DFT results

With ωB97X-D3(BJ), we obtain for the gas-phase TS for protolytic formation of SiHCl2OOH from SiH2Cl2 and H2O2 with release of H2 (singlet path) a d(Si–H) of the breaking bond of 1.71 Å, a Mayer bond order of the scissile silicon–hydrogen bond of 0.56, a d(H–O) of the breaking bond of 1.14 Å, a Mayer bond order of the scissile hydrogen–oxygen bond of 0.52, an incipient Si–O bond distance of 1.81 Å and a Si–O Mayer bond order (forming bond) of 0.82.